Computed values

| Formula | Symmetry | Theory | Result | measured |
|---|---|---|---|---|
| MnPd4 | I4/m | r²SCAN | percentage of the positive CTE contribution offset by negative-Grüneisen modes at room temperature (r2SCAN) 0.00 %; direction-averaged CLTE at room temperature (full QHA with r2SCAN) 14.0 10⁻⁶/K | - |
| orthorhombic InSCl | Pmmn | r2SCAN+rVV10 | percentage of the positive CTE contribution offset by negative-Grüneisen modes at room temperature (r2SCAN) 0.00 % | - |
| orthorhombic Ba2YMn3O7 | Pmmm | r²SCAN | percentage of the positive CTE contribution offset by negative-Grüneisen modes at room temperature (r2SCAN) 0.00 %; direction-averaged CLTE at room temperature (full QHA with r2SCAN) 13.3 10⁻⁶/K; Eα² at room temperature (Young's modulus E, mean linear CTE α from r2SCAN) 28.5 J/(m³ K²) | - |
| orthorhombic Pd2Zn | Pnma | r²SCAN | percentage of the positive CTE contribution offset by negative-Grüneisen modes at room temperature (r2SCAN) 0.00 %; direction-averaged CLTE at room temperature (full QHA with r2SCAN) 15.2 10⁻⁶/K | - |
| Ti4GaC3 MAX phase | - | r²SCAN | percentage of the positive CTE contribution offset by negative-Grüneisen modes at room temperature (r2SCAN) 0.00 %; direction-averaged CLTE at room temperature (full QHA with r2SCAN) 6.7 10⁻⁶/K | - |
| WC-type VN | P-6m2 | r²SCAN | percentage of the positive CTE contribution offset by negative-Grüneisen modes at room temperature (r2SCAN) 0.00 %; direction-averaged CLTE at room temperature (full QHA with r2SCAN) 4.9 10⁻⁶/K | VN (Fm-3m): linear thermal expansion coefficient 8.1 10⁻⁶/K (294 to 1366 K, approximate) |
| monoclinic La2Al2Ge3 | C2/m | r²SCAN | percentage of the positive CTE contribution offset by negative-Grüneisen modes at room temperature (r2SCAN) 0.00 %; direction-averaged CLTE at room temperature (full QHA with r2SCAN) 12.3 10⁻⁶/K | - |
| cubic ZrN | - | r²SCAN | percentage of the positive CTE contribution offset by negative-Grüneisen modes at room temperature (r2SCAN) 0.00 %; direction-averaged CLTE at room temperature (full QHA with r2SCAN) 6.9 10⁻⁶/K; r2SCAN thermal pressure coefficient between 300 and 1000 K 6.08 MPa/K | linear thermal expansion coefficient 7.2 10⁻⁶/K (cubic, 293 to 1273 K) |